crystal  symmetry  method  result
LiMgHg  I4mm  r²SCAN  D_calc 6.81 g/cm3; signed distance to the hull of all other phases (positive above) 35 meV atom⁻¹; cohesive energy (E_coh) 1.53 eV/atom; D(EF) 0.28 per eV per atom
Pt5HgAs  P4/mmm  r2SCAN+rVV10  D_calc 18.15 g/cm3; cohesive energy (E_coh) 5.06 eV/atom; D(EF) 0.395 per eV per atom
Ba2TiPoO6  Fm-3m  r2SCAN+rVV10  D_calc 7.12 g/cm3; signed distance to the hull of all other phases (positive above) 16 meV atom⁻¹; cohesive energy (E_coh) 5.63 eV/atom
cubic Be2RuTi  Fm-3m, No. 225  GGA-PBE  D_calc 6.05 g/cm3; signed distance to the hull of all other phases (positive above) 166 meV atom⁻¹; cohesive energy (E_coh) 5.16 eV/atom; D(EF) 0.74 per eV per atom
tetragonal ZnSrCl4  I4_1/a, No. 88  rev-vdW-DF2  D_calc 3.24 g/cm3; signed distance to the hull of all other phases (positive above) -5 meV atom⁻¹
Cs2OsO4  I-42d  r²SCAN  D_calc 4.59 g/cm3; signed distance to the hull of all other phases (positive above) 56 meV atom⁻¹; cohesive energy (E_coh) 4.47 eV/atom
orthorhombic AuBiTe  Pca2_1, No. 29  r²SCAN  D_calc 9.74 g/cm3; signed distance to the hull of all other phases (positive above) 56 meV atom⁻¹; cohesive energy (E_coh) 2.76 eV/atom
Be4TlAs3  P4/mmm  r²SCAN  D_calc 5.54 g/cm3; cohesive energy (E_coh) 3.38 eV/atom; D(EF) 0.01 per eV per atom